Calculated properties

At the r²SCAN+rVV10 level, alarsite (aluminium arsenate) shows a calculated minimum direct energy gap of 5.07 eV. At the r²SCAN+rVV10 level, Ca3Li4Si2N6 in #12 shows a formation energy from the elements of -1.2 eV per atom. At the r2SCAN meta-GGA level, the copper titanium fluoride Cu2TiF6 in #136 shows a formation energy with respect to competing phases of 121 meV per atom. According to r2SCAN meta-GGA, the intermetallic PdSn2 (2 1 0) surface in #64 has a surface formation energy of 0.7 J/m². At the r2SCAN meta-GGA level, a neutral N vacancy defect in scandium molybdenum nitride Sc3Mo4N8 in #194 shows a change in total supercell magnetisation on introducing a vacancy of 0.00 Bohr magnetons. As measured, Zn2SiO4 (willemite, R-3) has a density of 4 g/cm³. At the r²SCAN+rVV10 level, Zn2SiO4 in I-42d shows a theoretical density of 4.70 g/cc, a formation energy with respect to competing phases of -19 meV per atom and an E_coh per atom of 5.05 eV per atom. At the r2SCAN meta-GGA level, Zn3Mg2TeS4 in #1 shows a theoretical density of 3.70 g/cc, a formation energy with respect to competing phases of 53 meV per atom and an E_coh per atom of 3.31 eV per atom. At the r2SCAN meta-GGA level, the (101) surface of Bi3HfTiTa11O36 in P1 shows a surface formation energy of 0.9 J/m². According to r2SCAN meta-GGA, the calcium copper tin selenide CaCu2SnSe4 in #82 has a volume of 26 A^3/atom. According to r²SCAN+rVV10, Nb2Bi2O in I4/mmm has a volume of 24 A^3/atom. According to r²SCAN+rVV10, the cadmium zinc selenide Cd2ZnSe3 in #62 has a volume of 27 A^3/atom. According to G0W0 from r²SCAN, with the vacuum from r²SCAN, the lanthanum oxynitrate (10-10) surface in #190 has a G₀W₀ ionisation potential (IP) of 6.18 eV and an electron affinity χ at the G_0W_0 level of 1.91 eV. At the r2SCAN meta-GGA level, a (0 0 1)-oriented surface of samarium iron silicide SmFe2Si2 in #139 (no spin) shows an E_vac − EF of 2.0 eV. According to r²SCAN+rVV10, (H3O)8CuSn4Cl23·32H2O in #1 has a formation energy from the elements of -1.1 eV per atom. At the r²SCAN+rVV10 level, the rubidium barium telluride Rb2Ba2Te3 in #199 shows a formation energy from the elements of -1.7 eV per atom. According to DD-r²SCANH with spin-orbit coupling, the niobium vanadium oxide Nb5V7O30 in #3 has a DD-r2SCANH minimum direct gap minus fundamental gap of 0.04 eV.